Simulation summary

Q: What does DFT-r2SCAN give for ZrNb3Ru4 (space group Pmmm)?
A: The unscreened plasma energy of free electrons is 5.15 eV, the least unscreened plasma energy over polarisations is 4.36 eV, the lowest plasmon is 11.28 eV, the sunlight absorbed by an opaque piece is 40 %, the daylight through a 10 nm film is 15 % and the width of hyperbolic range is 0.00 eV.

Q: What does DFT-r2SCAN give for Sc6CuIn2 (space group P-62m)?
A: The unscreened plasma energy of free electrons is 3.08 eV, the least unscreened plasma energy over polarisations is 1.40 eV, the lowest plasmon is 12.98 eV, the plasmonic quality −ε1/ε2 at 633 nm is 0.16, the sunlight absorbed by an opaque piece is 48 % and the daylight through a 10 nm film is 36 %.